Computed values

crystal, space group, system, method, "nearest-neighbour V–C distance, charge state 0 [Å]", displacement of V from the lattice site in charge state 0 [Å]
3C-SiC, No. 216, substitutional vanadium on the carbon site, DFT-r2SCAN, 2.17, 1.31